At the PBEsol level, Ag3AsO3 (R3c) shows a hole eff. mass (directional harmonic avg.) of 1.164 mₑ. According to LDA, MgTl2SiTe4 (I-42m) has a hole eff. mass (directional harmonic avg.) of 0.508 mₑ. At the GLLB-SC level, Tl2ZrCl4Br2 (C2/m) shows a hole eff. mass (directional harmonic avg.) of 1.835 mₑ. According to LDA, a sheet of CdAt2 (R-3m) (4 layers thick) has a hole eff. mass (directional harmonic avg.) of 0.457 mₑ. According to HISS+SOC, wolframite-type GaNbO4 (remark: doubtful) has a hole eff. mass (directional harmonic avg.) of 1.540 mₑ. At the PBEsol level, SrSbO2Cl (P21/m) shows a hole eff. mass (directional harmonic avg.) of 1.300 mₑ, a shear modulus (VRH average) of 18.20 GPa, a Young's modulus E in the Hill approximation of 47.19 GPa, a Poisson's ratio (Voigt–Reuss–Hill average) of 0.297 and an isotropic aggregate V_P of 3.778 km s⁻¹. At the r²SCAN+rVV10 level, a sheet of zirconium tin platinum sulfide ZrSnPtS6 (Cm) (1L) shows a hole eff. mass (directional harmonic avg.) of 0.409 mₑ. At the LDA level, Li8ZnCdN4 (P2/m) shows a hole eff. mass (directional harmonic avg.) of 1.176 mₑ.